1. Mo adatom on bare TiC(100): r2SCAN+rVV10 (remark: this method missed its lab check on metal adatoms) adsorption energy from the free atom (negative if bound) -3.213 eV
2. a-SiO2 with a surface OH coverage of 4.1 per nm², reaction O-H* + SiMe2(tBu)(NMe2) → O-SiMe2(tBu)* + HNMe2 (SiMe2(tBu)(NMe2) = (tert-butyl)(dimethylamino)dimethylsilane), 1.45 nm² cell, gas at 10 Pa: transition-state theory on HSE06-D3(BJ)//r2SCAN+rVV10 (remark: not checked against measurements; one patch of a glass that a learned potential made; the slab has a lower form) log10 of the rate constant of desorption of the gaseous product in s⁻¹ (250 °C) 13.0
3. an isolated pair of neutral Re and Au atoms, lowest electronic state found, relative to the separate atoms: scalar-relativistic MP2 (remark: not checked against measurements; lacks spin-orbit coupling, which matters here) interaction energy (1.1 Å apart) 199.3 eV, interaction energy (1.2 Å apart) 125.3 eV, interaction energy (1.3 Å apart) 79.38 eV, interaction energy (1.4 Å apart) 50.49 eV, interaction energy (1.5 Å apart) 32.23 eV, interaction energy (1.6 Å apart) 20.64 eV
4. clean Si(100)-p(2×2) with buckled dimers, surface Si atom (bonded to 3 Si, and to N of the adsorbate; 0.3 Å below the adsorbate-free surface's top heavy atom; one of 2 alike) beside reacted Ta(NMe2)5 (split into C6H18N3Ta (on Si) and 2 × C2H6N (on Si)), coverage 0.85 per nm²: HSE06 ΔSCF on r2SCAN+rVV10 geometries (remark: its lab check passed, but had no case like this; other products may be lower) core-level Si 2p3/2 binding energy (from the vacuum level of the adsorbate-free surface, calibrated to one measured line) 104.86 eV, core-level Si 2p3/2 binding-energy shift (relative to the substrate's own line) 0.56 eV
5. pristine ruthenium (0001) substrate, surface Ru atom (bonded to 9 Ru, and to Cl of the adsorbate; level with the adsorbate-free surface's top heavy atom; one of 6 alike) beside reacted Cl2 (split into 2 × Cl (on Ru)), coverage 0.99 per nm²: RPBE ΔSCF on r2SCAN+rVV10 geometries (remark: other products may be lower) core-level Ru 3d5/2 binding energy (from the Fermi level, calibrated to one measured line) 279.71 eV, core-level Ru 3d5/2 binding-energy shift (relative to the substrate's own line) -0.29 eV
6. β-silicon nitride, P_N, on the N site with 3 Si neighbours at a mean 1.73 Å, net spin 1 μB at charge +1 and 0 μB at charge 0, in a metastable form at charge 0: r2SCAN (remark: one charge is never the lowest (negative U)) mass-weighted displacement ΔQ between the charge states (+1/0) 1.04 amu^½ Å, largest displacement of an atom between the charge states (+1/0) 0.14 Å
7. an isolated pair of neutral Si and Zn atoms, lowest electronic state found, relative to the separate atoms: scalar-relativistic LDA (remark: not checked against measurements) interaction energy (1.1 Å apart) 38.48 eV, interaction energy (1.2 Å apart) 25.15 eV, interaction energy (1.3 Å apart) 16.39 eV, interaction energy (1.4 Å apart) 10.44 eV, interaction energy (1.5 Å apart) 6.346 eV, interaction energy (1.6 Å apart) 3.535 eV
8. a-Ta2O5 with a surface OH coverage of 4.7 per nm², reaction O-H* + HfCl4 → O-HfCl3* + HCl at a full inhibitor layer of butanethiol (bound by BuSH + OH* → C4H9S* + H2O; 3.1 per nm²), less one molecule per cell,, 1.27 nm² cell: optB88-vdW//r2SCAN+rVV10 (remark: not checked against measurements; an unconfirmed saddle; one patch of a glass that a learned potential made; the slab has a lower form) transition-state energy (relative to the separated reactants) -1.10 eV, activation barrier (from the adsorbed state) 0.74 eV, shift of the transition-state energy by the inhibitor (inhibited less uninhibited surface, each at its best site) 0.24 eV
9. monoclinic hafnium oxide (P2_1/c, No. 14), N_O, on the O site with 3 Hf neighbours at a mean 2.08 Å, net spin 1 μB at charge 0 and 0 μB at charge -1, in a metastable form at charge -1: r2SCAN (remark: one charge is never the lowest (negative U); this method missed its lab check) transition level above valence band (0/-1) 1.42 eV, transition level below conduction band (0/-1) 3.16 eV
10. the gas-phase dissociative electron attachment e⁻ + CHFClI → CFClI⁻ + H: CCSD(T)//ωB97X-D3(BJ) (remark: not checked against measurements) thermochemical threshold energy at 0 K 1.73 eV
11. zinc-blende aluminum antimonide, Mg_i, with the pure elements as reservoirs: HSE06 (remark: a lower state may be missing; not checked against measurements) formation energy with Fermi level in mid gap 1.56 eV, most stable charge with Fermi level in mid gap 2 e, formation energy with Fermi level at valence band top (charge +2) -0.20 eV
12. amorphous phase of HfSiO4, reaction Si-O + H2O → Si-OH + H-O of one molecule with one Si-O bond, lowest found in a search over such bonds: rev-vdW-DF2 on r2SCAN+rVV10 geometries (remark: barely checked against measurements; a learned potential made the glass; probably about 0.2 eV too low, to judge by coupled cluster on molecules; the search is unsure in glasses with a metal; the attacked bond doesn't fully break) transition-state energy (relative to the free gas and the empty glass) -0.18 eV
13. tetragonal HfO2 in P42/nmc with La at 3.12% and Gd at 3.12% of the cation sites and O vacancies at 1.56% of the O sites for charge neutrality, stress-free, one quasi-random Hf30LaGdO63 cell: r2SCAN+rVV10 (remark: this method missed its lab check; the tetragonal cell is distorted, and is tetragonal only on average) mean static permittivity (at fixed strain) 29.1, lowest principal static permittivity (at fixed strain) 21.5, middle principal static permittivity (at fixed strain) 31.9, highest principal static permittivity (at fixed strain) 34.0
14. Al3Zr (zirconium trialuminide) (I4/mmm, No. 139), Al_i, Al-Al dumbbell on Al's site, oriented about ⟨001⟩, D023 structure: r2SCAN + dilute-defect thermodynamics (remark: not checked against measurements) effective (Arrhenius) formation energy at 300 °C (stoichiometric crystal) 2.26 eV, effective (Arrhenius) formation energy at 300 °C (0.2 at.% excess Al) 1.74 eV, effective (Arrhenius) formation energy at 300 °C (0.2 at.% excess Zr) 2.67 eV
15. solid Sm(C2H12B2N)3 (C2H12B2N has SMILES [BH3-][N+]([BH3-])(C)C), chain structure, space group P21/c, 4 formula units per primitive cell: rev-vdW-DF2 density 1.389 g/cm³, lattice constant along the unique axis 9.975 Å
16. gas-phase dissociative ionization e⁻ + CoCp(CO)2 → Co(CO)2⁺ + Cp + 2 e⁻: B2GP-PLYP-D3(BJ)//ωB97X-D3(BJ) (remark: not checked against measurements) thermochemical threshold energy at 0 K 11.57 eV
17. reaction cyclo[CH(SiH)CHCHCHCH]* → (Cp)* + SiH* on Ni/Si-terminated NiSi(010) (axes b < a < c): r2SCAN+rVV10//rev-vdW-DF2 (remark: the same calculation in rev-vdW-DF2 missed its lab check) activation barrier from the adsorbed reactant 0.80 eV
18. amorphous SiC:H with a hydrogen content of 42 at.% (simulation cell Si40C44H60), reaction Si-H + HF → Si-F + H2 of one molecule with one Si-H bond, at one 1.49 Å bond picked for a low transition state, with the attacked Si bonded to H at 1.49, C at 1.85, C at 1.93 and C at 1.97 Å, and the leaving H to 1 Si, in the product: r2SCAN+rVV10 (remark: the glass is a bond-switching model) distance from the attacked Si to the molecule's F 1.63 Å
19. non-crystalline In-Zn oxide of metal composition In:Zn = 1:5, O atom (bonded to 3 In and 1 Zn; 3.58 Å from the defect) at interstitial H (charge -1; as H on metal; nearest metals Zn at 1.7 Å, Zn at 1.9 Å, In at 2.5 Å, Zn at 2.6 Å and Zn at 2.7 Å): HSE06 on r2SCAN geometries (remark: such values missed their lab check; a learned potential made the glass; usually not the lowest form at this charge) quadrupole coupling C_Q of ¹⁷O 3.10 MHz
20. amorphous InGaZnO4 (cooled at 270 K/ps), O atom (bonded to 2 Ga and 1 Zn; 3.09 Å from the defect) at an O vacancy holding one H (charge +1; as H on metal; the missing O was bonded to 1 In, 1 Ga and 1 Zn; nearest metals Ga at 1.8 Å, Zn at 1.9 Å, In at 2.2 Å, Zn at 3.2 Å and Ga at 3.2 Å): r2SCAN (remark: not checked against measurements; a learned potential made the glass; without the cell's charged background, about 0.2 eV higher per unit of positive charge; with the core hole its sign may differ) initial-state O 1s binding-energy shift (relative to its element's mean in the defect-free film) 0.49 eV, initial-state O 1s binding-energy shift (relative to the same atom without the defect) 0.09 eV
21. w-Al0.67Sc0.33N(0001) capacitor (Pt(111) electrodes, shorted, V = 0), 6 cation planes thick, ordered alloy with zigzag chains of the rarer cation, fcc Pt strained to fit the film, abrupt single-domain model: HSE06 band edges on the r2SCAN+rVV10 line-up (remark: this method missed its lab check; the film is so thin that its interfaces distort its middle) electron barrier (interface that the polarization points away from) 2.32 eV, electron barrier (interface that the polarization points toward) 2.53 eV, hole barrier (interface that the polarization points away from) 1.94 eV, hole barrier (interface that the polarization points toward) 1.73 eV
22. peroxide O-O bond arising from self-trapping of holes (net charge +2) in the amorphous In2O3 network, on atoms within a few Å of an O site at the top of the valence band, originally bonded to In at 2.05 Å, In at 2.07 Å, In at 2.08 Å, Fermi level at the conduction band minimum, against the perfect film: DD-PBE0 (remark: a learned potential made the glass; not checked against measurements, and a related check on crystals missed; one site in one model; includes a lasting rearrangement of the glass) formation energy (charge +2) 2.73 eV
23. alpha-Al2O3 (R-3c), Zr on Al's site, charge -1, spin 1, about C3 symmetry, nucleus: Al with 6 O at 1.82 to 2.01 Å, 3.45 Å from the atom with the most spin, mean of 3 alike: PBEsol on HSE06 geometries quadrupole coupling eQVzz/h of ²⁷Al -7.72 MHz, net spin on the atom (in its Voronoi cell) 0.005 electrons
24. AlN (wurtzite), Be content 12.5% and Hf content 12.5% of cation sites, stress-free, one quasi-random Al36Be6Hf6N48 cell: r2SCAN+rVV10 effective coordination number of N 3.9, mean bond length of N 1.898 Å
25. clean TiN(100), MoF6 adsorbed on a full inhibitor layer of acetic acid (bound by AcOH → C2H3O2* + ½ H2; 5.6 per nm²), 1.78 nm² cell, gas at 10 Pa: transition-state theory on rev-vdW-DF2//r2SCAN+rVV10 (remark: not checked against measurements; each molecule is taken to wait as the bound ion; its electronic state is in doubt; the adsorbed precursor is ionized, so this holds only at about one per cell; with estimated vibrations) log10 of the equilibrium fractional coverage by the intact molecule, ignoring reactions (400 °C) -1.7
26. clean (111) surface of copper, reaction [C4H9O3P]H* + MoCl5 → [C4H9O3P]MoCl4* + HCl at a full inhibitor layer of butylphosphonic acid (bound by BuPO3H2 → PC4H10O3* + ½ H2; 5.4 per nm²), 1.48 nm² cell, gas at 10 Pa: transition-state theory on optB88-vdW//r2SCAN+rVV10 (remark: not checked against measurements; from a constrained structure, not a true saddle; with estimated vibrations) log10 of the reaction probability per collision (400 °C) -25.9
27. single Cu atom on a free-standing 1H-MoS2 sheet one layer thick, with one S vacancy on its upper face, stretched 2% biaxially, where it lands from below: r2SCAN+rVV10 (remark: this method missed its lab check) height above the sheet's mid-plane -2.64 Å
28. CuAl2 (copper dialuminide) (I4/mcm, No. 140), unsupported (110) film with a thickness of 1.84 nm, made, 17 atomic layers, both faces Al-terminated and cut 1.35 Å above the next Al layer, with 4.9 F atoms/nm² adsorbed in an ordered layer on the top face, 300 K, current along [1-1-1]: PBEsol on rescaled r2SCAN geometries (remark: not checked against measurements) ballistic conductance per width (Fermi level shifted by -0.2 eV) 16.0 G₀/nm, ballistic conductance per width (Fermi level shifted by -0.1 eV) 15.2 G₀/nm, ballistic conductance per width (Fermi level shifted by +0.1 eV) 15.6 G₀/nm, ballistic conductance per width (Fermi level shifted by +0.2 eV) 15.2 G₀/nm
29. oxygen vacancy close to the interface between amorphous Al2O3 and (-201) β-Ga2O3, 6.0 Å into the β-Ga2O3 from interface 2, at a site bonded to 4 Ga, Fermi level at the VBM of β-Ga2O3, against O2 molecules: r2SCAN (remark: one site in one model; not checked against measurements) formation energy (charge +2) 0.04 eV, formation energy (charge +1) 3.14 eV, formation energy (charge 0) 5.04 eV
30. neutral S atom interacting with a neutral Ni atom in vacuum, lowest electronic state found, relative to the separate atoms: scalar-relativistic LDA (remark: not checked against measurements) interaction energy (1.1 Å apart) 29.68 eV, interaction energy (1.2 Å apart) 16.37 eV, interaction energy (1.3 Å apart) 7.808 eV, interaction energy (1.4 Å apart) 2.266 eV, interaction energy (1.5 Å apart) -1.245 eV, interaction energy (1.6 Å apart) -3.376 eV
31. (Zn + Sb)-doped rutile TiO2 (8-f.u. cell, Ti sites substituted with 1 Zn and 2 Sb), lowest arrangement found, stress-free, space group Imm2, the ideal rutile cell's axes a ≤ b, single domain at 0 K and fixed strain: r2SCAN+rVV10 with PBEsol's Born charges and ε∞ (remark: this method missed its lab check; functionals disagree over twofold along one direction; the cell is polar, so this may be a frozen ferroelectric's response; undoped rutile TiO2 comes out much too soft) mean static permittivity 106, static permittivity along a 142, static permittivity along b 142, static permittivity along c 33.7
32. amorphous indium gallium zinc oxide with an atomic ratio of In:Ga:Zn = 4:2:3, Zn atom (bonded to 4 O; 3.28 Å from the defect) at an O vacancy holding two H (charge 0; as two H on metals; the missing O was bonded to 3 In and 1 Zn; nearest metals Zn at 2.1 Å, In at 2.2 Å, In at 2.3 Å, In at 2.5 Å and Zn at 3.1 Å): HSE06 on r2SCAN geometries (remark: such values missed their lab check; a learned potential made the glass) quadrupole coupling C_Q of ⁶⁷Zn 15.9 MHz